Calculated properties

formula & system & method & remark & result \\
\hline
AlCl3 adsorbed on chlorinated m-HfO2(-111) (2.3 nm⁻² terminal Cl, 6.9 nm⁻² bridging Cl) & 0.76 intact molecules per nm² & RPBE-D3//r²SCAN+rVV10 & not checked against measurements & energy of adsorption from half an isolated Al$_{2}$Cl$_{6}$ molecule -0.28 eV \\
silicon (100) surface, 2×1 dimer reconstruction, with one hydrogen atom on each dimer atom & inhibitor layer of 3-hexyne (bound by hexyne + H* → C6H11*), 1.18 nm² cell & ωB97M-V//r²SCAN+rVV10 & r2SCAN+rVV10 missed its lab check on layers' densities and losses; this layer may not form & saturation coverage, until sites run out or further molecules gain over 0.5 eV less than the first 3.4 molecules per nm² \\
WF$_{6}$ on Ge(100)-(2×1) with each dimer atom capped by a single H & coverage 0.78 per nm², intact & r²SCAN+rVV10 & the gap nearly closes, so it's sensitive to the cell and method & surface distortion energy 0.00 eV; distortion energy of the adsorbate, E$_{dist}$,ads 0.01 eV; adsorbate-surface interaction energy relative to the deformed fragments -0.36 eV; change in nonlocal dispersion energy on adsorption -0.24 eV \\
interstitial O$_{2}$ in amorphous In-Ga-O (In:Ga = 2:1) & at a site beside a void where it rests at charge 0 as a triplet O2 molecule, with O bonded to In at 2.40 Å, and O bonded to In at 2.63 Å & DD-PBE0 & a learned potential made the glass; not checked against measurements, and a related check on crystals missed; one site in one model & effective electron–electron correlation energy U 1.11 eV \\